Sb-doped Si3Ge (P-4m2, 0.521% of Si sites substituted, 1.9×10²⁰ cm⁻³), ordered alloy, periodic array of neutral dopants, site beside 2 Si and 2 Ge, at the undoped r2SCAN lattice, site symmetry mm2, no spin-orbit coupling by TASK on r2SCAN geometries (remark: not checked against measurements; another form is close in energy, and other methods may prefer it) → energy of the conduction-band valley at fractional position 0.33 along the Γ→Z line relative to the conduction-band minimum, undoped host 0.254 eV, Δ energy of the conduction valley 0.33 of the way from Γ to Z above the CBM, doped vs. undoped 0.007 eV